Crystal & Space group & Functional & Result \\
\hline
Ti2NbFe5B2 & P4/mbm & DFT-r2SCAN & real part of the dielectric constant at a wavelength of 633 nm 17; ε2 at 633 nm 40 \\
Mn2Bi3 & R-3c & DFT-r2SCAN & Bi quadrupolar coupling constant CQ (absolute value) 517 MHz; highest NQR transition frequency for Bi 84.3 MHz \\
VW2Cr & P4/mmm & DFT-r2SCAN & real part of the dielectric constant at a wavelength of 633 nm 4.4; ε2 at 633 nm 28 \\
Rb2Sc2Bi2S & I4/mmm & r2SCAN+rVV10 & CIE L* 67; CIELAB a* (+ red, − green) -5; CIE 1976 b* coordinate -2; CIE 1976 a,b chroma 5 \\
Heusler Cu2HfAl & Fm-3m & DFT-r2SCAN & real part of the dielectric constant at a wavelength of 633 nm -1.4; ε2 at 633 nm 19 \\
Sc4MgAgGa2 & R-3m & DFT-r2SCAN & g(EF) 0.73 per eV per atom \\
Cs3PCl7 & P4/mbm & r2SCAN+rVV10 & effective mass of electrons 10.00 m₀ \\
YMn6Ga2Sn4 & P6/mmm & DFT-r2SCAN & ħω_p 3.70 eV; vF,rms 4.85 ×10⁵ m/s; bulk resistivity × electron mean free path 19.9 ×10⁻¹⁶ Ω m²; ħω_p,min 3.29 eV; ωp,max 3.88 eV; ρλ along the most favorable axis 17.1 ×10⁻¹⁶ Ω m² \\